DFT results

Ca2CuN2 [I4/mmm], neutral N on the Cu site (NCu), 25-atom host supercell
functional: HISS
remark: doubtful: the average over energy may be far from the value at the Fermi level itself, and can even change the other way
density of states within about 0.4 eV of the Fermi level: 0.293 states/eV per atom